Computed values

H-terminated 4H-SiC(0001) (one H per surface Si atom), band of the symmetric Hf-N stretch of N bonded to two C and Hf (mixed with the rock of CH3 bonded to N; symmetric N-C stretch of CH3 bonded to N; one mode per cell) at the reacting site after the step Si-H* + Hf(NMe2)4 → Si-Hf(NMe2)3* + HNMe2, cell covering 1.0 square nanometres
functional: r2SCAN+rVV10
remark: not checked against measurements; the product may have lower forms
infrared intensity (per cell, field normal to the surface): 1.3 km/mol

interstitial B diffusion along the Σ5 (210)[001] symmetric tilt boundary of CsCl-type NiAl
functional: GGA-PBEsol
remark: not checked against measurements
migration barrier (along [001]): 1.53 eV
migration barrier (along [1-20]): 2.24 eV
migration barrier in the easiest direction minus the bulk's: 1.37 eV
migration barrier in the easiest direction minus the bulk's, plus the segregation energy: -1.76 eV